Calculated properties

1. Nb(110) surface carrying 3.3 adsorbed sulfur atoms per nm², with no termination before adsorption, 0.92 nm² cell: r2SCAN+rVV10 broken backbonds per supercell 0
2. clean AlN(10$\bar{1}$0) surface after uptake of 6.5 F atoms/nm², 0.93 nm² cell: r2SCAN+rVV10 (remark: a rebuilt layer, which a real surface needn't reach) broken backbonds per supercell 6
3. diamond(111), with one H on each top C atom, after adsorbing 9.1 O per nm², 0.88 nm² cell: r2SCAN+rVV10 broken backbonds per supercell 0
4. Ta(110) surface carrying 9.8 adsorbed oxygen atoms per nm², with no termination before adsorption, 0.92 nm² cell: r2SCAN+rVV10 broken backbonds per supercell 0
5. Pd(111) surface carrying 5.1 adsorbed chlorine atoms per nm², with no termination before adsorption, 0.79 nm² cell: r2SCAN+rVV10 (remark: its electronic state is in doubt; r2SCAN+rVV10's magnetism here may be an artefact) broken backbonds per supercell 0
6. initially bare Mo(211), after adsorbing 2.1 Br per nm², 0.97 nm² cell: r2SCAN+rVV10 (remark: its electronic state is in doubt; r2SCAN+rVV10's magnetism here may be an artefact) broken backbonds per supercell 0
7. rearranged F-bearing amorphous SiO$_{2}$ surface at an adsorbed HF coverage of 4.1 nm⁻², 1.45 nm² cell: r2SCAN+rVV10 (remark: a rebuilt layer, which a real surface needn't reach; one patch of a glass that a learned potential made) broken backbonds per supercell 8
8. clean GaAs(110) surface after uptake of 1.5 F atoms/nm², 1.35 nm² cell: r2SCAN+rVV10 (remark: a rebuilt layer, which a real surface needn't reach) broken backbonds per supercell 4
9. HBr-covered Si(111)-(2×2) adatom–rest-atom reconstruction (2.0 HBr per nm², starting from the bare surface), 1.53 nm² cell: r2SCAN+rVV10 (remark: a rebuilt layer, which a real surface needn't reach) broken backbonds per supercell 6
10. HBr-covered 4H-SiC(11$\bar{2}$0) (3.7 HBr per nm², starting from the bare surface), 1.07 nm² cell: r2SCAN+rVV10 broken backbonds per supercell 0
11. clean InP(110) surface after uptake of 4.1 Br atoms/nm², 1.47 nm² cell: r2SCAN+rVV10 (remark: a rebuilt layer, which a real surface needn't reach) broken backbonds per supercell 3
12. tetragonal SrTiO$_{3}$(001) with TiO$_{2}$ termination, initially bare, after exchange of 2.5 O/nm², each for 2 F, 1.21 nm² cell: r2SCAN+rVV10 broken backbonds per supercell 0
13. initially bare Ru(10-10), after adsorbing 4.4 F per nm², 0.92 nm² cell: r2SCAN+rVV10 (remark: its electronic state is in doubt; r2SCAN+rVV10's magnetism here may be an artefact) broken backbonds per supercell 0
14. initially bare Si0.5Ge0.5(100), with buckled dimers (p(2×2)), after adsorbing 6.5 HF per nm², 1.23 nm² cell: r2SCAN+rVV10 (remark: a rebuilt layer, which a real surface needn't reach; one random arrangement of the alloy) broken backbonds per supercell 7
15. initially bare Ag(111), after adsorbing 4.6 S per nm², 0.86 nm² cell: r2SCAN+rVV10 (remark: a rebuilt layer, which a real surface needn't reach) broken backbonds per supercell 8
16. initially bare Si-Co-Si-trilayer-terminated CoSi$_{2}$(111) after adsorption of 8.2 Br per nm², 1.10 nm² cell: r2SCAN+rVV10 broken backbonds per supercell 0